First-principles data

Task: estimate the r²SCAN result for ThCuSn (Imm2).
Answer: net spin moment 0.0 μB per atom

Q: What does r2SCAN+rVV10, for one domain at 0 K give for BaHSI (R3m, #160)?
A: The magnitude of d33 along [001] is 0.8 pC/N.

Task: estimate the r2SCAN+rVV10 result for Sn2HfS6 (P-3m1, #164).
Answer: net spin moment 0.0 μB per atom

Task: estimate the r²SCAN result for ScRb3OF4 (Immm, #71).
Answer: ΔHf -3.2 eV/atom